DFT results

| Crystal | Symmetry | Case | Functional | Remark | Result |
|---|---|---|---|---|---|
| Al2AuPtLa | - | slab model of the (100) surface, ca. 9 Å thick, in the ordered crystal's own setting, outermost Al sites occupied by Mg | DFT (r2SCAN) | - | density of electronic states g(E) within roughly 0.2 eV on either side of the Fermi level 0.618 states/eV per atom |
| AlB2 | P6/mmm | (10-11) surface, 14.2 Å film | hybrid DFT (HSE06) | - | density of electronic states g(E) within roughly 0.2 eV on either side of the Fermi level 0.072 states/eV per atom |
| Pt3Cu2 | R-3m | - | DFT (PBEsol) | - | density of electronic states g(E) within roughly 0.2 eV on either side of the Fermi level 0.823 states/eV per atom; VRH shear modulus G 86.23 GPa; VRH-averaged elastic modulus E 231.1 GPa; single-crystal elastic constant C11 412.5 GPa; single-crystal elastic constant C12 178.3 GPa; single-crystal elastic constant C13 158.2 GPa |
| tetragonal CoTe | #129 | 2D sheet, 3 ML | DFT (r2SCAN) | - | density of electronic states g(E) within roughly 0.2 eV on either side of the Fermi level 0.912 states/eV per atom |
| AuCu3-type GaPu3 | - | - | PBEsol+SOC | not the ground state | density of electronic states g(E) within roughly 0.2 eV on either side of the Fermi level 3.208 states/eV per atom; largest local magnetic moment (spin contribution) 4.597 μ_B; highest atom-resolved orbital moment m_L in absolute value 1.993 μ_B |
| B19 RhMo | - | (100)-oriented surface, 8.8 Å thick film | DFT (PBEsol) | - | density of electronic states g(E) within roughly 0.2 eV on either side of the Fermi level 0.885 states/eV per atom |
| tetragonal Ga4Cu4Sr | #87 | (101)-oriented surface, 7.9 Å thick film | BEEF-vdW | - | density of electronic states g(E) within roughly 0.2 eV on either side of the Fermi level 0.428 states/eV per atom |
| MgZrRh | Pnma | (100) surface, 11.1 Å film | DFT (PBEsol) | - | density of electronic states g(E) within roughly 0.2 eV on either side of the Fermi level 0.644 states/eV per atom |
| monoclinic W4B3 | #12 | (110)-oriented surface, 11.8 Å thick film | DFT (r2SCAN) | - | density of electronic states g(E) within roughly 0.2 eV on either side of the Fermi level 0.446 states/eV per atom |
| ZnCuPt2Sc4 | - | slab model of the (11-20) surface, around 9 Å thick, {110} surface in the parent cubic setting, substitutional Ni on the outermost Cu sites | DFT (PBEsol) | - | density of electronic states g(E) within roughly 0.2 eV on either side of the Fermi level 0.808 states/eV per atom |
| trigonal Al6Cu3Co | #156 | (11-20)-oriented surface, 4.1 Å thick film | hybrid DFT (HSE06) | - | density of electronic states g(E) within roughly 0.2 eV on either side of the Fermi level 0.387 states/eV per atom |
| tetragonal Cu2Au3 | #139 | (110)-oriented surface, 4.0 Å thick film | DFT (PBEsol) | doubtful | density of electronic states g(E) within roughly 0.2 eV on either side of the Fermi level 0.336 states/eV per atom |
| orthorhombic Pt5Ta | #65 | (010)-oriented surface, 17.7 Å thick film | DFT (r2SCAN) | - | density of electronic states g(E) within roughly 0.2 eV on either side of the Fermi level 0.676 states/eV per atom |
| rhombohedral InAu4Sc2Mg | #166 | (11-20)-oriented surface, 4.7 Å thick film | DFT (r2SCAN) | - | density of electronic states g(E) within roughly 0.2 eV on either side of the Fermi level 0.615 states/eV per atom |
| orthorhombic NiY2Ge6 | #38 | (010)-oriented surface, 4.0 Å thick film | r2SCAN+SOC | - | density of electronic states g(E) within roughly 0.2 eV on either side of the Fermi level 0.503 states/eV per atom |
| orthorhombic Sc2SbSe | #62 | (001)-oriented surface, 13.4 Å thick film | hybrid DFT (HSE06) | - | density of electronic states g(E) within roughly 0.2 eV on either side of the Fermi level 0.721 states/eV per atom |